DFT results

DFT (PBEsol) gives EuPt₄In (F-43m, No. 216) a density of states within about 0.4 eV of the Fermi energy of 1.531 states/eV per atom, a spin polarization ratio near the Fermi energy of 74.48 % and a largest local spin magnetic moment μ_spin of 6.609 μ_B.

DFT (r2SCAN) gives a neutral O vacancy defect (2-fold site) in MnCu₂O₅ (C2/m, No. 12) (32-atom cell) a density of states within about 0.4 eV of the Fermi energy of 0.339 states/eV per atom, a spin polarization ratio near the Fermi energy of 20.19 % and a cell spin magnetic moment of 5.26 μ_B.